Simulation summary

| crystal | method | Br-H distance (new bond in the second product) [Å] | Br-H Mayer bond order (new bond in the second product) | Hirshfeld charge on the Br in the second product [e] |
|---|---|---|---|---|
| the gas-phase abstraction Si(CH3)3(N(CH3)2) + Br → Si(CH2)(CH3)2(N(CH3)2) + HBr | ωB97X-D3(BJ) | 1.42 | 0.99 | -0.10 |